transition-state theory on rev-vdW-DF2//r2SCAN+rVV10 predicts that tetrakis(tert-butoxo)hafnium adsorbed on clean NiAl(110) (0.92 nm² cell, gas at 10 Pa) (remark: not checked against measurements; crowded by its periodic images) has a log₁₀ of the equilibrium fractional surface coverage of the undissociated molecule at 250 °C, reactions excluded of -6.0.